Calculated properties

optB88-vdW//rev-vdW-DF2 run on surface decomposition of AlClF2* to AlF2* + Cl* on the Al termination of Al3Ta(110) (remark: this method puts whole depositions too far uphill) finished: reaction energy for separately adsorbed reactants and products = 0.72 eV
HSE06 on r2SCAN geometries run on a-InZnO (In:Zn = 1:5), Zn atom (bonded to 4 O; 2.85 Å from the defect) at interstitial H (charge -1; as a hydroxyl; nearest metals Zn at 2.3 Å, Zn at 2.3 Å, In at 2.5 Å, Zn at 2.6 Å and Zn at 2.6 Å) (remark: such values missed their lab check; a learned potential made the glass; it may ionize in a larger cell; metals trap two of the electrons, and in HSE06 such forms are almost never as stable as charge +1; includes a lasting rearrangement of the glass) finished: C_Q(⁶⁷Zn) = -23.1 MHz